Formula; Method; Electron barrier height [eV]
WO₃(1̄01) with a Cu(001) overlayer; r2SCAN+rVV10 with HSE06 band edges; 0.0387